Simulation summary

Within PBEsol, Ag3HfRh8 (P3m1, no. 156) is found to have a bulk modulus K of 211 GPa.
Within PBEsol, Fe4Co4PtNi (Amm2, no. 38) (at 5 GPa) is found to have a longest Fe bond length in the first coordination shell of 2.553 angstrom and a volume change of -2.329 %.
RbVN2 (Fd-3m) was studied in r2SCAN, where its Hill shear modulus equals 42.03 GPa, its VRH-averaged elastic modulus E equals 112.3 GPa, its elastic modulus C11 equals 149.1 GPa, its elastic modulus C12 equals 97.20 GPa and its elastic modulus C44 equals 58.10 GPa.
Within SevenNet-0 (machine-learned potential), Pd5Ni4 (Immm, no. 71) is found to have a lowest optical phonon frequency at Γ (imaginary shown as negative) of 39.50 cm⁻¹.
Ag2SnBiTe4 (P2/m) was studied in r2SCAN, where its density of states within about 0.4 eV of the Fermi energy equals 0.268 states/eV per atom.
Within SOGGA, NbRuCoAl9 (R3) is found to have a density of states within about 0.4 eV of the Fermi energy of 0.561 states/eV per atom, a spin polarisation near the Fermi level of -22.10 % and a maximum atom-resolved spin moment of 1.059 μB.
Within AM05, PbGeAs2O8 (C2/m, no. 12) (remark: doubtful: it includes the strain energy of another functional's geometry) is found to have a formation energy of -1.25 eV per atom.
Cs4CrGeBr12 (R-3m, no. 166) (+1.5% uniaxial strain along [0001]) was studied in PBEsol, where its density of states within about 0.4 eV of the Fermi energy equals 0.772 states/eV per atom, its spin polarisation near the Fermi level equals 29.77 %, its maximum atom-resolved spin moment equals 2.160 μB, its E_strain equals 0.402 meV per atom and its longitudinal stress in uniaxial tension (+) or compression (−) equals 0.262 GPa.